First-principles data

We ran PBEsol+DMFT on the (11-20) facet of rhombohedral SrMnF6 in R-3m (film thickness 7.1 Å) and found that its largest lasting moment of a d shell in the paramagnet is 2.949 μB and its largest instantaneous moment of a d shell is 3.102 μB.